DFT results

| formula | symmetry | method | calculated E_gap [eV] |
|---|---|---|---|
| Na2Ni3O6 | C2/m | DFT (r2SCAN) | 0.34 |
| FrTaCl6 | No. 15 | HSEsol | 4.05 |
| Ba2SrTeO6 | No. 87 | hybrid DFT (HSE06) | 5.28 |
| Ba2CdH6 | No. 164 | hybrid DFT (HSE06) | 2.31 |